With r2SCAN, we obtain for NbCoB (niobium cobalt boride) (No. 129) a magnetic moment of 0.00 μB/atom.
With r2SCAN, we obtain for TlCuFe₂O₄ (C2/m) a magnetic moment of 0.00 μB/atom.
With r²SCANh, we obtain for BaSrS<sub>2</sub> (barium strontium sulfide) (No. 123) a magnetic moment of 0.00 μB/atom.
Calculations on RaCd<sub>2</sub>As<sub>2</sub> (radium cadmium arsenide) (No. 62) with HSEsol yield a magnetic moment of 0.00 μB/atom.
Calculations on rhombohedral K2Sn2O3 (R-3m) with r²SCAN+rVV10 yield a magnetic moment of 0.00 μB/atom.
Calculations on MgBe<sub>2</sub>S<sub>4</sub> (magnesium beryllium sulfide) (No. 58) with r2SCAN yield a magnetic moment of 0.00 μB/atom.
Calculations on spinel Co<sub>2</sub>TiO<sub>4</sub> (No. 227) with r²SCAN+U+rVV10 yield a magnetic moment of 0.86 μB/atom.
Calculations on the Zr-V-Co compound ZrVCo (No. 62) with PBEsol yield a magnetic moment of 0.00 μB/atom.
With PBE, we obtain for perovskite TmScO<sub>3</sub> (remark: 4f moments left out) a magnetic moment of 0.00 μB/atom.
With r2SCAN, we obtain for LaCoN<sub>3</sub> (lanthanum cobalt nitride) (No. 12) a magnetic moment of 0.00 μB/atom.
With r2SCAN, we obtain for TiVB<sub>3</sub> (titanium vanadium boride) (No. 63) a magnetic moment of 0.00 μB/atom.
With PBE, we obtain for the Nd-Ni-Ga compound NdNiGa (No. 189) (remark: 4f moments left out) a magnetic moment of 0.00 μB/atom.
With r²SCAN+U, we obtain for Li<sub>4</sub>Fe<sub>3</sub>MoO<sub>8</sub> (lithium iron molybdenum oxide) (No. 21) a magnetic moment of 0.00 μB/atom.
Calculations on Ca<sub>2</sub>Lu<sub>2</sub>S<sub>5</sub> (calcium lutetium sulfide) (No. 8) with r²SCAN+rVV10 yield a magnetic moment of 0.00 μB/atom.
With HSE06, we obtain for Mg2ZnN2 (P63/mmc) a magnetic moment of 0.00 μB/atom.
Calculations on K<sub>2</sub>Cu<sub>4</sub>Te<sub>3</sub> (potassium copper telluride) (No. 189) with r²SCAN+rVV10 yield a magnetic moment of 0.00 μB/atom.
Calculations on the Fe-Co-Ga compound Fe<sub>4</sub>Co<sub>3</sub>Ga (No. 166) with r2SCAN yield a magnetic moment of 1.95 μB/atom.
Calculations on pyroxene NaMnGe<sub>2</sub>O<sub>6</sub> with r2SCAN yield a magnetic moment of 0.40 μB/atom.
With r2SCAN, we obtain for the V-Ni-Pt compound VNiPt (No. 63) a magnetic moment of 0.00 μB/atom.
Calculations on Sr2NbO3N (Cmc21) with r²SCANh yield a magnetic moment of 0.00 μB/atom.
Calculations on CsTiBr<sub>4</sub> (cesium titanium bromide) (No. 63) with r²SCAN+U+rVV10 yield a magnetic moment of 0.00 μB/atom.
Calculations on beta-Na<sub>2</sub>S<sub>2</sub> (No. 194) with r2SCAN yield a magnetic moment of 0.00 μB/atom.
With PBE, we obtain for Na2MnFeH6 (P-3m1) a magnetic moment of 0.00 μB/atom.
Calculations on CaZrF<sub>6</sub> (calcium zirconium fluoride) (No. 63) with HSE06 yield a magnetic moment of 0.00 μB/atom.
Calculations on Li<sub>7</sub>N<sub>2</sub>Cl (No. 65) with r²SCANh yield a magnetic moment of 0.00 μB/atom.
Calculations on Tl<sub>2</sub>S (thallium sulfide) (No. 164) with r²SCAN+rVV10 yield a magnetic moment of 0.00 μB/atom.
With r²SCAN+U+rVV10, we obtain for Tl<sub>8</sub>Co<sub>3</sub>Cl<sub>14</sub> (thallium cobalt chloride) (No. 12) a magnetic moment of 0.00 μB/atom.
Calculations on CaAl2Si2-type BaCd<sub>2</sub>As<sub>2</sub> with r²SCAN+rVV10 yield a magnetic moment of 0.00 μB/atom.
Calculations on Li<sub>3</sub>BeF<sub>5</sub> (lithium beryllium fluoride) (No. 129) with r2SCAN yield a magnetic moment of 0.00 μB/atom.
Calculations on PtTeBr (No. 131) with r²SCAN+rVV10 yield a magnetic moment of 0.00 μB/atom.
Calculations on B1 CsF with r2SCAN yield a magnetic moment of 0.00 μB/atom.
With PBE, we obtain for the La-Zr-Zn compound LaZr<sub>2</sub>Zn<sub>6</sub> (No. 191) a magnetic moment of 0.00 μB/atom.